With r2SCAN+D3(BJ), we obtain for Nb2Sn4S6Se5Cl (Cm) (closely spaced impurity pair) a shortest Cl···Cl pair distance d_min of 3.308 angstrom.

Calculations on Y25Sb5Se18Cl2 (P1) (intermediate pair configuration) with r²SCAN yield a shortest Cl···Cl pair distance d_min of 5.765 angstrom.

Calculations on Sn3Bi12S19Cl2 (Cm) (intermediate pair configuration) with r2SCAN+rVV10 yield a shortest Cl···Cl pair distance d_min of 4.085 angstrom.

With r²SCAN, we obtain for Ca2Hf2Ge2O9Cl (P1) (well-separated dopants) a shortest Cl···Cl pair distance d_min of 5.263 angstrom.

Calculations on Ba3CaRu2O8Cl (Cm) (intermediate pair configuration) with r²SCAN yield a shortest Cl···Cl pair distance d_min of 3.678 angstrom.

Calculations on Si15Cl (R-3m) (closely spaced impurity pair) with GGA-PBEsol yield a shortest Cl···Cl pair distance d_min of 3.271 angstrom.

Calculations on Y21Se12Cl2 (P1) (closely spaced impurity pair) with r²SCAN yield a shortest Cl···Cl pair distance d_min of 3.819 angstrom.

With r2SCAN+rVV10, we obtain for Hf2Pd2Te7Cl (Cm) (well-separated dopants) a shortest Cl···Cl pair distance d_min of 7.285 angstrom.